First-principles data

With PBEsol, we obtain for Sn2GeSi (R3m) a formation energy of 0.17 eV/atom.
Calculations on HfAl<sub>2</sub>PbO<sub>6</sub> (R32) with r2SCAN+rVV10 yield a formation energy of -2.85 eV/atom.
Calculations on Co<sub>8</sub>Nb<sub>3</sub>Ti (P-4m2) with LAK yield a magnetic moment of 1.22 μB/atom.
With PBEsol, we obtain for Al<sub>2</sub>NiNb (I-4m2) a lattice constant a of 3.773 Å, a lattice constant c of 8.091 Å, a density of 5.926 g/cm³ and a mean distance to the nearest neighbour of 2.668 Å.
With PBE, we obtain for MgTiO3 (C2/m) (+1% biaxial strain in the (001) plane) a hole mass (harmonic mean over directions) of 2.435 m_e.
Calculations on WMoO6 (P4cc) (-1.5% biaxial strain in the (100) plane, other dimensions held) with PBE yield an energy relative to the unstrained cell of 2.750 meV/atom and a mean in-plane stress, positive in tension of -2.287 GPa.
Calculations on K<sub>2</sub>BaS<sub>2</sub> (P-3m1) (-0.5% uniaxial deformation along [11-20]) with PBEsol yield a volume of 31.6 Å³/atom.
With GFN1-xTB (tight binding), we obtain for AlB<sub>5</sub>P<sub>6</sub> (Amm2) a volume of 17.6 Å³/atom.
Calculations on Co<sub>3</sub>Lu<sub>2</sub>Si<sub>5</sub> (Ibam) with PET-OMat-S (machine-learned potential) yield a volume of 14.4 Å³/atom.
Calculations on a sheet of TaSe2 with r2SCAN yield a work function of 4.74 eV.
With PBE, we obtain for InCuCs<sub>2</sub>I<sub>6</sub> (Fm-3m) (at 2 GPa) a volume of 37.7 Å³/atom.
Calculations on chalcopyrite LiGaTe2 (I-42d) with PBEsol+D3 yield a hole mass (harmonic mean over directions) of 0.312 m_e.
Calculations on rock-salt ScS (Fm-3m) (ε<sub>biax</sub> = -1% in the (001) plane) with WC yield a lowest optical phonon at the zone centre (negative if imaginary) of 314.6 cm⁻¹.
With r2SCAN, we obtain for GaIn<sub>3</sub>PSb<sub>3</sub> (Amm2) a density of 5.410 g/cm³, a mean distance to the nearest neighbour of 2.617 Å, a lattice constant a of 4.436 Å, a lattice constant b of 8.902 Å, a lattice constant c of 12.60 Å and a mean distance from the P site to its 4 nearest neighbours of 2.606 Å.
With GFN1-xTB (tight binding), we obtain for Ge<sub>3</sub>Si<sub>13</sub> (Cm) (-2% uniaxial deformation along [100]) a volume of 22.1 Å³/atom.
With PBEsol, we obtain for AlScLa<sub>2</sub>O<sub>6</sub> (P4/mmm) (remark: doubtful: it includes the strain energy of another functional's geometry) a formation energy of -3.42 eV/atom.
With LDA, we obtain for a 2D sheet of ReMoSe<sub>4</sub> (keeping the MoReS<sub>4</sub> lattice) a work function of 4.50 eV.
Calculations on ZnMgGe<sub>2</sub>O<sub>6</sub> (R3) (+1.2% uniaxial deformation along [11-20]) with MACE-MPA-0 (machine-learned potential) yield an energy relative to the unstrained cell of 1.128 meV/atom and a uniaxial stress, positive in tension of 2.955 GPa.
Calculations on Zn2SeTe (R3m) with GW (G0W0 from PBE) yield a computed band gap of 1.45 eV. In the lab, ZnSe0.5Te0.5 (alloy, F-43m) shows a band gap of 2.3 eV.
With vdW-DF-C09, we obtain for NbTaK<sub>2</sub>O<sub>6</sub> (P4mm) (ε<sub>biax</sub> = +2% in the (001) plane) (remark: doubtful) an electron effective mass of 0.40 m_e.
With r2SCAN, we obtain for Ag<sub>3</sub>Co (Cmmm) a density of states within about 0.2 eV of the Fermi level of 0.502 states/eV per atom, a mean Fermi velocity of 6.719 10⁵ m/s, a spin polarisation near the Fermi level of -45.72 % and a largest spin moment on one atom of 1.971 μB.
Calculations on NbWCN (Pmm2) (+2.25% shear strain between [010] and [001]) with PBEsol yield a computed band gap of 0.00 eV.
With LDA, we obtain for a 2D sheet of MoWS<sub>2</sub>Te<sub>2</sub> (biaxial in-plane strain ε = +3%) an ionization potential of 5.36 eV.
Calculations on Mo<sub>2</sub>NbN<sub>3</sub> (P-6m2) (ε<sub>biax</sub> = +1% in the (10-10) plane) with RPBE yield a density of states within about 0.4 eV of the Fermi level of 0.445 states/eV per atom.